Simulation summary

- HfAl2O5 (amorphous), one Ar atom, at one cell's bottleneck, in a ring of 4 Al, 2 Hf and 6 O atoms, centred 1.37 Å from the nearest atom of the undisturbed glass, closest contact Ar to Al 2.30 Å: transition-state theory on r2SCAN+rVV10 (remark: not checked against measurements; a learned potential made the glass; bonds of the glass change; the top is approximate, as no saddle converged; uncertain by an order of magnitude or more; a real film may be far more permeable) log10 of that cell's dilute-gas permeability in mol/(m s Pa) at 25 °C -103.4, log10 of that cell's dilute-gas permeability in mol/(m s Pa) at 200 °C -70.5, log10 of that cell's dilute-gas permeability in mol/(m s Pa) at 400 °C -53.8
- InAs, substitutional Bi on the As site (BiAs), charge state q = 0: DFT (r2SCAN) (remark: the host's gap nearly or wholly closes in this functional) isotropic on-site force constant of Bi 9.0 eV/Å²
- amorphous HfO2 bearing 6.7 fluorine atoms per square nanometer, surface Hf atom (bonded to 3 O and 3 F, and to O of the adsorbate; 2.7 Å below the adsorbate-free surface's top heavy atom) beside intact adsorbed MeOH, at a coverage of 0.84/nm²: PBEsol ΔSCF on r2SCAN+rVV10 geometries (remark: its lab check passed, but had no case like this; one small patch, and a learned potential made the glass; the surface is metastable, as it has a lower form; its calibration, in a metal, may not carry over; a bond of the surface opens; less sure for a transition metal in a compound) Hf 4f7/2 binding energy (referenced to the vacuum level of the adsorbate-free surface, calibrated to one measured line) 22.19 eV
- bare GaAs(110) slab, etch step (*As)2(*AsH)GaCl → the surface without it + GaCl(g) (GaCl leaving; once the site has reacted with 1 HCl), supercell cross-section 1.35 nm²: r2SCAN+rVV10 (remark: not checked against measurements; it's only for a move to another site) energy change to the adsorbed products prior to desorption 1.72 eV
- amorphous gallium zinc oxide with an atomic Ga:Zn ratio of 1:1, Zn atom (bonded to 4 O; 3.44 Å from the defect) (the lower in coupling of 2 such) at an O vacancy holding two H (charge +2; as one H on metal and a hydroxyl; the missing O was bonded to 2 Ga and 1 Zn; nearest metals Zn at 1.7 Å, Ga at 1.8 Å, Ga at 3.0 Å, Ga at 3.1 Å and Ga at 3.6 Å): HSE06 on r2SCAN geometries (remark: such values missed their lab check; a learned potential made the glass; includes a lasting rearrangement of the glass) QCC C_Q for Zn-67 20.3 MHz
- amorphous Ga-Zn oxide (Ga:Zn = 1:5), O atom (bonded to 4 Zn; 3.84 Å from the defect) at interstitial H (charge -1; as a hydroxyl; nearest metals Ga at 2.4 Å, Zn at 2.4 Å, Zn at 2.8 Å, Zn at 3.0 Å and Zn at 3.1 Å): DFT (r2SCAN) (remark: not checked against measurements; a learned potential made the glass; metals trap two of the electrons, and in HSE06 such forms are almost never as stable as charge +1; includes a lasting rearrangement of the glass; without the cell's charged background, about 0.2 eV higher per unit of positive charge; with the core hole its sign may differ) O 1s binding energy shift in the initial-state approximation, relative to the O mean in the pristine film 0.20 eV, O 1s binding energy shift in the initial-state approximation, relative to the same atom without the defect -0.06 eV
- HfZrO4 in Pc, substitutional Ta on the Hf site (TaHf), total spin moment of 1 μB in the 0 charge state and 2 μB in the -1 charge state: DD-r2SCAN (remark: from an extrapolated curve; such barriers missed their lab check, and real ones can be far lower) classical e⁻ capture barrier (CCD curve crossing, q_initial = 0) 0.01 eV
- SiC in P6_3mc, Cr on Si's site at the C core of the basal 90° Shockley partial, 4H polytype, Burgers vector 1/3⟨1-100⟩, line along ⟨11-20⟩, glide plane (0001), core structure: glide set, with the single-period reconstruction, one defect per 12.3 Å of line: DFT (r2SCAN) (remark: not checked against measurements) 0/-1 charge-state transition energy in the bulk crystal, away from the dislocation, referenced to the bulk valence band edge 2.19 eV
- *N2O → *NO + *N on C2H5*-precovered Ru(0001), 4.9 C2H5* nm⁻², cell cross-section 1.02 nm^2: harmonic transition-state theory on r2SCAN+rVV10//rev-vdW-DF2 (remark: the same calculation in rev-vdW-DF2 missed its lab check on clean surfaces' barriers; the layer has a lower arrangement that the search missed; the layer rearranges into a higher form than its reference, and a lower one may exist; the search may have missed a lower arrangement of the layer; any barrier to entering the layer is left out) common logarithm of the reaction probability per surface collision from the gas phase at 300 °C, layer blocking not included 0.0
- atomic F on the Si-terminated IrSi(011) surface, axes b < a < c, 1.3 F atoms/nm², most stable site: rev-vdW-DF2 F vib. freq. (fixed host, min. of 3 modes) 111 cm⁻¹, frequency ν of the second stiffest of the three localized F modes with the host held fixed 130 cm⁻¹, highest of three vibrational eigenfrequencies with only the F atom free to move 620 cm⁻¹
- adsorbed AlH(CH3)2 → adsorbed Al(CH3)2 + adsorbed H on Al/Sc-terminated Al3Sc(111) bearing 2.5 acac ligands per nm², 2.03 nm² cell, acac: acetylacetonate: rev-vdW-DF2 (remark: this method missed its lab check on clean surfaces' barriers; the layer rearranges into a higher form than its reference, and a lower one may exist) forward activation barrier from the adsorbed reactant 0.27 eV, reverse reaction barrier with respect to separately adsorbed products 0.92 eV, TS energy vs. gas-phase reactant -1.11 eV
- rutile SnO2 in P42/mnm, Ru on Sn's site, charge +1, spin 3/2, about D2h symmetry, nucleus: Sn with 6 O at 2.06 to 2.13 Å, 3.74 Å from the atom with the most spin, mean of 4 alike: r2SCAN on HSE06 geometries spin-up minus spin-down electron count in the atom's Voronoi cell 0.002 electrons